crystal	symmetry	case	method	remark	surface energy [J/m²]
W4Mo3	I4/mmm	(110) surface, 6.7 Å film	EAM (force field)	-	2.41
CoCu2 (100) surface	I4/mmm	slab thickness = 6.1 Å	MEAM (force field)	-	1.59
B11 ZrAg	P4/nmm	(110) surface, 9.7 Å film	DFT-PBEsol	-	1.66
GeSiN2O	P21	(100) surface, 9.6 Å film	PBE+D3(BJ)	doubtful: it includes the strain energy of another functional's geometry	1.88